First-principles data

Mn5Ta4Ti (P4/mmm)
functional: hybrid DFT (HSE06)
theoretical band gap: 0.00 eV

LuPo2Tl (R-3m)
functional: DFT (r2SCAN)
lattice constant a: 4.484 Å
lattice constant c: 24.88 Å
density: 9.167 g/cm³
mean distance to the nearest neighbour: 3.231 Å
shortest distance between two atoms: 3.136 Å

Pt2Si3V (P-4m2)
functional: DFT (PBEsol)
volume: 16.0 Å³ per atom

Ba4HfO6 (R-3c), point defect Ta_{Hf}, 1 of 4 replaced
functional: DFT (r2SCAN)
lattice constant a: 10.39 Å
lattice constant c: 12.91 Å
change in volume per atom: 0.007 %

stannite Cu2SiTe4Zn, point defect Ti_{Zn}, 1 of 5 replaced
functional: DFT (r2SCAN)
net spin moment of the cell: 2 μB
largest spin moment on one atom: 1.607 μB

1T-titanium(IV) sulfide (P-3m1), point defect Cr_{Ti}, 1 of 9 replaced
functional: rVV10
substitution energy: 2.34 eV

In2NiPd9 (P4/mmm)
functional: DFT (r2SCAN)
density of states within about 0.4 eV of the Fermi level: 0.850 states/eV per atom

C5N3Zr8 (R-3m), point defect S_{C} (site 2 of 3), 1 of 10 replaced
functional: DFT (r2SCAN)
lattice constant a: 6.652 Å
lattice constant c: 16.28 Å
mean distance from the doped site to its 6 nearest neighbours: 2.486 Å
change in volume per atom: 2.313 %